| Compound | Space group | Case | Method | Remark | ΔE_f [eV] |
|---|---|---|---|---|---|
| Ta6NbMo intermetallic | Cmmm, orthorhombic | neutral Nb-on-Mo antisite, 32 atoms per supercell, pure elements as reference | r2SCAN+SOC | doubtful: it includes the strain energy of another functional's geometry | 0.28 |
| K4Ag2SbBi | Amm2 | neutral K vacancy (site 2 of 2), 32-atom cell, from the pure elements | PBEsol | - | 1.66 |
| K2BaThS4 | P2/m | neutral Kr interstitial, 32-atom cell, from the pure elements | r2SCAN+rVV10 | - | 1.95 |
| CsCl-type BaTe | - | neutral Te self-interstitial, 32-atom simulation cell, Ba-rich chemical potentials | TPSS | doubtful: it includes the strain energy of another functional's geometry | 4.39 |
| Ti6CoSe2 (titanium cobalt selenide) | P31m, trigonal | neutral Co-on-Ti antisite (12-fold site), 27 atoms per supercell, pure elements as reference | r2SCAN+rVV10 | doubtful: it includes the strain energy of another functional's geometry | 1.48 |
| Ca6Sn2O (calcium tin oxide) | P-3m1, trigonal | neutral Sn-on-Ca antisite, 27 atoms per supercell, pure elements as reference | r²SCAN | - | 0.61 |
| Mg3NiIn3Ge2 | P31m | neutral In vacancy, 27-atom cell, from the pure elements | PBEsol | doubtful | 0.86 |
| Co3Sn7 intermetallic | Im-3m, cubic | neutral Sn vacancy (4-fold site), 40-atom simulation cell, Co-rich chemical potentials | AM05 | doubtful: it includes the strain energy of another functional's geometry | 1.20 |
| ScTi2Ir9 intermetallic | P4/mmm, tetragonal | neutral Ti-on-Sc antisite, 48 atoms per supercell, pure elements as reference | r²SCAN | - | -0.50 |
| Ag1 In3 Sb2 Te2 | P-4m2, tetragonal | neutral Sb-on-Ag antisite, 32 atoms per supercell, pure elements as reference | PBEsol | - | 1.77 |
| Ti2Sn2S5Se3 | Cm | neutral Sn-on-Se antisite (next to 2 Sn and 1 Ti), 24-atom cell, from the pure elements | r2SCAN+rVV10 | doubtful: it includes the strain energy of another functional's geometry | -0.04 |
| ordered Zr0.25Ti0.75Au | P4mm, tetragonal | neutral Zr vacancy, 32 atoms per supercell, pure elements as reference | r²SCAN | - | 2.99 |
| Cd4HgZnTe6 (cadmium mercury zinc telluride) | Cm, monoclinic | neutral Te vacancy (site 4 of 6), 36 atoms per supercell, pure elements as reference | PBEsol | - | 1.89 |
| YAg5 intermetallic | F-43m, cubic | neutral Y vacancy, 24-atom simulation cell, Ag-rich chemical potentials | vdW-DF-cx | doubtful: it includes the strain energy of another functional's geometry | 2.31 |
| Hf2Mn3Ga intermetallic | R-3m, rhombohedral | neutral Ga-on-Hf antisite, 24 atoms per supercell, pure elements as reference | r²SCAN | - | 0.88 |
| Mo1 Nb1 S2 Se2 | P-6m2, hexagonal | neutral S-on-Mo antisite, 24 atoms per supercell, pure elements as reference | PET-OMat-S (machine-learned potential) | doubtful: it includes the strain energy of another functional's geometry | 4.66 |